Computed values

| Formula | Symmetry | Case | experiment | Theory | Remark | CBM effective mass [m_0] |
|---|---|---|---|---|---|---|
| Fe2 Ni1 Pd1 Sn4 Ta4 | I-4 | - | - | r2SCAN meta-GGA | - | 0.86 |
| Ag1 Al1 Mg2 Se4 | I-42m | - | - | EV93 | - | 0.21 |
| C<sub>5</sub>H<sub>6</sub>IN<sub>3</sub>O<sub>2</sub> | P2<sub>1</sub>2<sub>1</sub>2<sub>1</sub> | - | - | DFT-LDA | - | 5.55 |
| orthorhombic tridymite (SiO<sub>2</sub>) | C222<sub>1</sub> | - | SiO2 (amorphous): electron mass = 0.5 m_e (film, tunnelling effective mass, thermally grown thin oxide, Fowler-Nordheim tunnelling) | PBEsol+D3 | - | 0.64 |
| La1 O3 Y1 | P-6m2 | +1.6% biaxial strain in (0001), no Poisson relaxation | - | DFT-LDA | - | 0.52 |
| Pt2 S2 Se4 Zr1 | Cm | - | - | TASK | doubtful | 0.88 |
| Kr | Fm-3m | at 4.5 GPa | Kr (solid, Fm-3m) at ambient pressure: electron mass = 0.5 m_e (from Wannier series of methyl iodide impurity, impurity absorption spectra) | rVV10 | - | 0.35 |
| CaHfN2O8 | P-3 | - | - | r2SCAN meta-GGA | doubtful | 3.37 |